gaseous SnH2(NH3) by PBE0-D3(BJ) → Sn-H distance (centre to ligand) 1.781 Å, Sn-N distance (centre to ligand) 2.390 Å, intrinsic atomic orbital charge on the central Sn 0.14 e, Bader charge on the central Sn 0.79 e
gaseous SnH(NH2)2, name: diamidohydridotin by ωB97X-D3(BJ) → Sn-H distance (center to ligand) 1.732 Å, shortest Sn-N distance (center to ligand) 2.032 Å, longest Sn-N distance (center to ligand) 2.038 Å, smallest H-Sn-N angle 105 degrees, largest H-Sn-N angle 108 degrees, N-Sn-N angle 102 degrees